Calculated properties

Compound  System  Theory  Remark  Result
F-terminated amorphous HfO2 (6.7 F nm⁻²)  C atom (bonded to H and 3 F) of intact adsorbed CHF3, coverage 0.84 per nm²  PBEsol ΔSCF on r²SCAN+rVV10 geometries  not checked against measurements; one small patch, and a learned potential made the glass; the surface is metastable, as it has a lower form; less sure, as electrons probably drifted into a level that the hole pulls down  ΔBE(C 1s) vs. C bonded to H and 3 F in CHF3(g) -0.66 eV
hydroxylated α-quartz SiO2(0001) (9.7 geminal OH/nm²)  C atom (in a molecule with no bond to the surface; bonded to 3 H and C) of intact adsorbed acetic acid, coverage 0.70 per nm²  HSE06 ΔSCF on r²SCAN+rVV10 geometries  not checked against measurements  ΔBE(C 1s) vs. C bonded to 3 H and C in AcOH(g) 0.12 eV